Computed values

| Formula | Symmetry | System | Functional | Remark | Result |
|---|---|---|---|---|---|
| MgY$_{2}$ | Cmcm | - | r2SCAN | - | density of electronic states g(E) within roughly 0.2 eV on either side of the Fermi level 1.064 states/eV per atom |
| ZrAgAl | I4mm | (110) surface, 10.7 Å film | LDA | - | density of electronic states g(E) within roughly 0.2 eV on either side of the Fermi level 0.661 states/eV per atom |
| Pt$_{2}$AgZn$_{2}$ | - | thin (100)-oriented layer, ~7 Å thick, indexed on the ordered crystal's axes, outermost Pt replaced by Ni | MVS | - | density of electronic states g(E) within roughly 0.2 eV on either side of the Fermi level 0.404 states/eV per atom |
| SrAg$_{2}$GaSi | I4mm | (100) slab, film thickness 6.7 Å | rev-vdW-DF2 | - | density of electronic states g(E) within roughly 0.2 eV on either side of the Fermi level 0.563 states/eV per atom |
| CaYS$_{2}$ | P4/mmm | (110) slab, film thickness 5.5 Å | LDA | - | density of electronic states g(E) within roughly 0.2 eV on either side of the Fermi level 0.353 states/eV per atom |
| Nb$_{2}$IrSi$_{2}$ | P4/mbm | (100) slab, film thickness 12.2 Å | rMGGAC | - | density of electronic states g(E) within roughly 0.2 eV on either side of the Fermi level 0.512 states/eV per atom |
| MgV$_{5}$Ru$_{6}$ | - | thin (001)-oriented layer, around 13 Å thick, {110} surface in the parent cubic setting | r2SCAN | - | density of electronic states g(E) within roughly 0.2 eV on either side of the Fermi level 0.815 states/eV per atom |
| TaCo2Ga | Fm-3m | (110) surface, 4.2 Å film | WC | - | density of electronic states g(E) within roughly 0.2 eV on either side of the Fermi level 1.025 states/eV per atom; largest local spin magnetic moment μ$_{spin}$ 0.001 μ_B |
| Mo$_{2}$Cr | P$\bar{3}$m1 | (0001) slab, film thickness 7.9 Å | LDA | - | density of electronic states g(E) within roughly 0.2 eV on either side of the Fermi level 0.976 states/eV per atom |
| Ta$_{2}$AuAl | I4/mmm | - | r²SCAN+SOC | - | density of electronic states g(E) within roughly 0.2 eV on either side of the Fermi level 0.496 states/eV per atom; ⟨v$_{F}$⟩ 5.045 10⁵ m/s |
| Ir2Ni | Pnma | (001) surface, 15.8 Å film | r2SCAN | - | density of electronic states g(E) within roughly 0.2 eV on either side of the Fermi level 1.449 states/eV per atom |
| V2FePt6 | P-62m | - | TM | not the ground state | density of electronic states g(E) within roughly 0.2 eV on either side of the Fermi level 0.728 states/eV per atom; spin polarization near E$_{F}$ -1.65 %; largest local spin magnetic moment μ$_{spin}$ 2.960 μ_B |